[r2SCAN+rVV10] O2 adsorbed on fluorinated β-Ga2O3(010), with 2.9 terminal F and 8.7 bridging F per nm², coverage 0.73 per nm², intact (remark: the surface is metastable, as it has a lower form): shortest O_ads–Ga_surf bond distance = 2.53 Å, largest adsorption-induced change in O-O bond length = -0.001 Å